Calculated properties

zinc-blende GaP [F-43m], P on Ga's site, net spin 0 μB at charge +2 and 1 μB at charge +1 | DFT (r2SCAN) (remark: other motions may carry the capture; such barriers missed their lab check, and real ones can be far lower) | Marcus capture barrier (electron capture at charge +2) 0.39 eV
wurtzite AlN [P63mc], P on Al's site, net spin 1 μB at charge +1 and 0 μB at charge 0, in a metastable form at charge 0 | hybrid DFT (HSE06) (remark: one charge is never the lowest (negative U); the carrier changes its orbital on the way; one vibration describes it poorly; such barriers missed their lab check, and real ones can be far lower) | Marcus capture barrier (electron capture at charge +1) 0.00 eV | Marcus capture barrier (hole capture at charge 0) 0.22 eV
beta-Ga2O3 [C2/m], N on O's site next to interstitial H, on the O site with 3 Ga neighbours at a mean 1.87 Å, net spin 0 μB at charge +2 and 1 μB at charge +1, in a metastable form at charge +1 | DD-r²SCAN (remark: a lower electronic state was found; one charge is never the lowest (negative U); the pair isn't bound at some charges; the host also self-traps holes; from an extrapolated curve; such barriers missed their lab check, and real ones can be far lower) | Marcus capture barrier (hole capture at charge +1) 0.20 eV
monoclinic ZrO2 [P21/c], Pt on Zr's site, net spin 1 μB at charge -1 and 0 μB at charge -2, in a metastable form at charge -2 | DFT (r2SCAN) (remark: one charge is never the lowest (negative U); the host also self-traps holes; such barriers missed their lab check, and real ones can be far lower) | Marcus capture barrier (hole capture at charge -2) 1.06 eV
c-Si, Fe–C defect pair (Fe_{i}–C_{Si}), μ_tot(q = +1) = 3 μB, μ_tot(q = 0) = 2 μB, q = 0 in a metastable atomic configuration | DFT (r2SCAN) (remark: the pair isn't bound at some charges; such barriers missed their lab check, and real ones can be far lower) | Marcus capture barrier (electron capture at charge +1) 0.09 eV | Marcus capture barrier (hole capture at charge 0) 0.33 eV
4H-SiC, interstitial H complexed with Si-site vanadium, at the k site of Si, total magnetic moment 1 μ_B for q = +1 and 2 μ_B for q = 0 | HISS (remark: such barriers missed their lab check, and real ones can be far lower) | Marcus capture barrier (electron capture at charge +1) 1.48 eV | Marcus capture barrier (hole capture at charge 0) 0.21 eV